At the r2SCAN level, TaRh2Pt (P4/mmm) shows a shear modulus of elasticity of 151 GPa, a Young's modulus (Y) of 385 GPa, a ν of 0.28, a density of 16.3 g cm⁻³, a bulk modulus of 289 GPa and a universal anisotropy of 0.26.